Compound; Space group; Theory; Mixing enthalpy with respect to I-42m Cu2CdSnTe4 and I-42m Cu2CdSnS4 [meV atom⁻¹]
SnCdCu2Te2S2; Fmm2, #42; r2SCAN+rVV10; 45.45